Simulation summary

Cs2RaNb2O7 (C2/m) by r²SCAN => electron effective mass for density of states calculations 2.0 m₀, effective density of states in the conduction band at room temperature 7.1e+19 per cm³, energy difference between the first and second conduction bands 0.05 eV, effective mass of a hole (m*_h) 3.7 m₀, m*_DOS,h 6.1 m₀, effective valence band density of states (300 K) 3.8e+20 per cm³
BaNpTiO6 (No. 163) by r²SCAN => electron effective mass for density of states calculations 14 m₀, effective density of states in the conduction band at room temperature 1.3e+21 per cm³, energy separation to the next conduction band of the same spin 0.00 eV, energy separation to the opposite-spin conduction band minimum 0.15 eV, m*_DOS,h 13 m₀, effective valence band density of states (300 K) 1.2e+21 per cm³
AgVO2(SeO3) (No. 57) by r²SCAN => electron effective mass for density of states calculations 4.5 m₀, effective density of states in the conduction band at room temperature 2.4e+20 per cm³, energy difference between the first and second conduction bands 0.00 eV, effective mass of a hole (m*_h) 3.0 m₀, m*_DOS,h 7.3 m₀, effective valence band density of states (300 K) 5e+20 per cm³
K2TlAsBr6 (No. 146) by r2SCAN+rVV10 => electron effective mass for density of states calculations 1.4 m₀, effective density of states in the conduction band at room temperature 4.3e+19 per cm³, energy difference between the first and second conduction bands 0.00 eV, effective mass of a hole (m*_h) 0.30 m₀, m*_DOS,h 0.28 m₀, effective valence band density of states (300 K) 3.8e+18 per cm³
KSH (P21/m) by r²SCAN => electron effective mass for density of states calculations 0.43 m₀, effective density of states in the conduction band at room temperature 7.1e+18 per cm³, energy difference between the first and second conduction bands 0.42 eV, effective mass of a hole (m*_h) 2.0 m₀, m*_DOS,h 2.4 m₀, effective valence band density of states (300 K) 9.4e+19 per cm³
Sr3CdPdO6 (No. 167) by r²SCAN => electron effective mass for density of states calculations 8.0 m₀, effective density of states in the conduction band at room temperature 5.7e+20 per cm³, energy difference between the first and second conduction bands 0.00 eV, effective mass of a hole (m*_h) 2.3 m₀, m*_DOS,h 5.0 m₀, effective valence band density of states (300 K) 2.8e+20 per cm³
Co3Ti3Te2O16 (No. 8) by r2SCAN+U => electron effective mass for density of states calculations 5.1 m₀, effective density of states in the conduction band at room temperature 2.9e+20 per cm³, energy separation to the next conduction band of the same spin 1.36 eV, energy separation to the opposite-spin conduction band minimum 0.00 eV, effective mass of a hole (m*_h) 4.4 m₀, m*_DOS,h 4.7 m₀
CaIn2SnO6 (No. 146) by r²SCAN => electron effective mass for density of states calculations 0.27 m₀, effective density of states in the conduction band at room temperature 3.5e+18 per cm³, energy difference between the first and second conduction bands 4.28 eV, effective mass of a hole (m*_h) 6.1 m₀, m*_DOS,h 16 m₀, effective valence band density of states (300 K) 1.6e+21 per cm³
Na4Ni3Sb2O10 (No. 12) by r2SCAN+U => electron effective mass for density of states calculations 0.42 m₀, effective density of states in the conduction band at room temperature 6.8e+18 per cm³, energy separation to the next conduction band of the same spin 1.32 eV, m*_DOS,h 16 m₀, effective valence band density of states (300 K) 1.7e+21 per cm³, separation of the two highest valence bands in the VBM spin channel 0.09 eV
Rb3Y2UTe6 (C2/m) by r2SCAN+rVV10 => electron effective mass for density of states calculations 0.82 m₀, effective density of states in the conduction band at room temperature 1.9e+19 per cm³, energy separation to the next conduction band of the same spin 0.26 eV, energy separation to the opposite-spin conduction band minimum 0.15 eV, effective mass of a hole (m*_h) 9.2 m₀, m*_DOS,h 6.6 m₀
Cs2Li2B2P4O15 (No. 2) by r²SCAN => electron effective mass for density of states calculations 0.53 m₀, effective density of states in the conduction band at room temperature 9.7e+18 per cm³, energy difference between the first and second conduction bands 0.65 eV, effective mass of a hole (m*_h) 32 m₀, m*_DOS,h 11 m₀, effective valence band density of states (300 K) 9.8e+20 per cm³
FrHgF3 (No. 221) by r²SCAN => electron effective mass for density of states calculations 0.33 m₀, effective density of states in the conduction band at room temperature 4.7e+18 per cm³, effective mass of a hole (m*_h) 0.92 m₀, m*_DOS,h 6.2 m₀, effective valence band density of states (300 K) 3.9e+20 per cm³, valence-band separation E_v1 − E_v2 0.00 eV
RbYS4 (No. 125) by r²SCAN => electron effective mass for density of states calculations 2.6 m₀, effective density of states in the conduction band at room temperature 1.1e+20 per cm³, energy difference between the first and second conduction bands 0.32 eV, effective mass of a hole (m*_h) 0.51 m₀, m*_DOS,h 1.2 m₀, effective valence band density of states (300 K) 3.4e+19 per cm³
garnet-type Ca3Fe2Ge3O12 by r2SCAN+U => electron effective mass for density of states calculations 4.4 m₀, effective density of states in the conduction band at room temperature 2.3e+20 per cm³, energy separation to the next conduction band of the same spin 0.00 eV, effective mass of a hole (m*_h) 20 m₀, m*_DOS,h 15 m₀, effective valence band density of states (300 K) 1.4e+21 per cm³
MgAs2Se4 (No. 12) by r²SCAN => electron effective mass for density of states calculations 0.23 m₀, effective density of states in the conduction band at room temperature 2.7e+18 per cm³, energy difference between the first and second conduction bands 0.59 eV, effective mass of a hole (m*_h) 0.69 m₀, m*_DOS,h 3.6 m₀, effective valence band density of states (300 K) 1.7e+20 per cm³
LaHAt2 (P63/mmc) by r2SCAN+rVV10 => electron effective mass for density of states calculations 3.2 m₀, effective density of states in the conduction band at room temperature 1.4e+20 per cm³, energy difference between the first and second conduction bands 0.00 eV, effective mass of a hole (m*_h) 1.4 m₀, m*_DOS,h 2.9 m₀, effective valence band density of states (300 K) 1.2e+20 per cm³
PuI2F (No. 160) by r2SCAN+rVV10 => electron effective mass for density of states calculations 9.2 m₀, effective density of states in the conduction band at room temperature 7e+20 per cm³, energy separation to the next conduction band of the same spin 0.03 eV, energy separation to the opposite-spin conduction band minimum 1.45 eV, effective mass of a hole (m*_h) 4.9 m₀, m*_DOS,h 3.1 m₀
Na3Sr2YbSb2As (Amm2) by r2SCAN+rVV10 => electron effective mass for density of states calculations 0.46 m₀, effective density of states in the conduction band at room temperature 7.7e+18 per cm³, energy difference between the first and second conduction bands 0.19 eV, m*_DOS,h 30 m₀, effective valence band density of states (300 K) 4.1e+21 per cm³, valence-band separation E_v1 − E_v2 0.00 eV
CeCoH6 (No. 166) by r²SCAN => electron effective mass for density of states calculations 1.5 m₀, effective density of states in the conduction band at room temperature 4.4e+19 per cm³, energy separation to the next conduction band of the same spin 0.39 eV, energy separation to the opposite-spin conduction band minimum 0.09 eV, effective mass of a hole (m*_h) 33 m₀, m*_DOS,h 19 m₀
Cs3GeTe3 (No. 15) by r2SCAN+rVV10 => electron effective mass for density of states calculations 1.2 m₀, effective density of states in the conduction band at room temperature 3.1e+19 per cm³, energy difference between the first and second conduction bands 0.00 eV, effective mass of a hole (m*_h) 3.8 m₀, m*_DOS,h 5.9 m₀, effective valence band density of states (300 K) 3.6e+20 per cm³
K3ReH8 (No. 121) by r²SCAN => electron effective mass for density of states calculations 1.9 m₀, effective density of states in the conduction band at room temperature 6.7e+19 per cm³, energy difference between the first and second conduction bands 0.85 eV, effective mass of a hole (m*_h) 9.6 m₀, m*_DOS,h 17 m₀, effective valence band density of states (300 K) 1.7e+21 per cm³
NaLa2WO6 (No. 14) by r2SCAN+U => electron effective mass for density of states calculations 8.9 m₀, effective density of states in the conduction band at room temperature 6.7e+20 per cm³, energy separation to the next conduction band of the same spin 0.06 eV, effective mass of a hole (m*_h) 41 m₀, m*_DOS,h 20 m₀, effective valence band density of states (300 K) 2.2e+21 per cm³
yttrium titanium tantalate (No. 163) by r²SCAN => electron effective mass for density of states calculations 8.9 m₀, effective density of states in the conduction band at room temperature 6.7e+20 per cm³, energy difference between the first and second conduction bands 0.00 eV, effective mass of a hole (m*_h) 2.7 m₀, m*_DOS,h 8.0 m₀, effective valence band density of states (300 K) 5.7e+20 per cm³
GdDyCCl2 (No. 156) by r2SCAN+rVV10 => electron effective mass for density of states calculations 0.86 m₀, effective density of states in the conduction band at room temperature 2e+19 per cm³, energy separation to the next conduction band of the same spin 3.46 eV, energy separation to the opposite-spin conduction band minimum 0.36 eV, effective mass of a hole (m*_h) 1.4 m₀, m*_DOS,h 6.0 m₀